Computed values

crystal  case  theory  remark  quadrupole coupling C_Q of ⁷¹Ga [MHz]
underdense amorphous InGaZnO<sub>4</sub> of density 4.75 g/cm³  Ga atom (bonded to 4 O at 1.81 to 1.90 Å) (the higher in coupling of 2 such), defect-free, quenched sample 6  LAK on r2SCAN geometries  such values missed their lab check; a learned potential made the glass  18.5